When N at the O position paired with N at the O position in monoclinic HfO2 (space group P2_1/c) (O sites with 4 Hf ligands, mean bond length 2.20 Å, and 4 Hf ligands, mean bond length 2.20 Å, net spin moment 1 μB when the charge is -1 and 0 μB when it is -2, metastable geometry at charge -2) is calculated with DFT-r2SCAN (remark: one charge is never the lowest (negative U); the pair isn't bound at some charges; the host also self-traps holes; from an extrapolated curve; such barriers missed their lab check, and real ones can be far lower), the classical h⁺ capture barrier (CCD curve crossing, q_initial = -2) is 0.10 eV.
We ran DFT-r2SCAN on Na at the Ga position in β-Ga2O3 (6-fold O-coordinated Ga site, mean distance 2.00 Å, total magnetic moment 1 μB for q = -1 and 0 μB for q = -2) (remark: the host also self-traps holes; from an extrapolated curve; such barriers missed their lab check, and real ones can be far lower) and found that its classical h⁺ capture barrier (CCD curve crossing, q_initial = -2) is 0.04 eV.